crystal  space group  case  theory  result
Mg23ReTe32Zn8  P-42m  -  r2SCAN+rVV10  calculated density 4.34 g/cm^3; energy above the convex hull of competing phases 74 meV/atom; cohesive energy (E_coh) 3.04 eV atom⁻¹; electronic DOS g(E_F) 0.00 per eV per atom
La12Ag3MgGe4S28  P3  -  r2SCANh  calculated density 4.77 g/cm^3; energy above the convex hull of competing phases 39 meV/atom
ordered Hg0.25Zn0.75Se  Pmn2_1  -  r2SCAN+rVV10  calculated density 6.19 g/cm^3; energy above the convex hull of competing phases 15 meV/atom; cohesive energy (E_coh) 2.74 eV atom⁻¹
Ti4N3  P63mc  -  r2SCAN+rVV10  calculated density 5.21 g/cm^3; energy above the convex hull of competing phases 40 meV/atom; cohesive energy (E_coh) 6.66 eV atom⁻¹; electronic DOS g(E_F) 0.41 per eV per atom
CdTi3  Pm-3m  nonmagnetic calculation  r2SCAN+rVV10  calculated density 6.08 g/cm^3; cohesive energy (E_coh) 3.98 eV atom⁻¹; electronic DOS g(E_F) 1.173 per eV per atom
BaSiTeO6  P312  -  r²SCAN  calculated density 5.14 g/cm^3; energy above the convex hull of competing phases 18 meV/atom; cohesive energy (E_coh) 5.18 eV atom⁻¹
Mg7NiO8  Fm-3m  -  r²SCAN  calculated density 4.00 g/cm^3; energy above the convex hull of competing phases 6 meV/atom; cohesive energy (E_coh) 5.21 eV atom⁻¹
Ga2Pd5  Pnma  -  r²SCAN  calculated density 10.86 g/cm^3; energy above the convex hull of competing phases 1 meV/atom; cohesive energy (E_coh) 4.31 eV atom⁻¹; electronic DOS g(E_F) 0.25 per eV per atom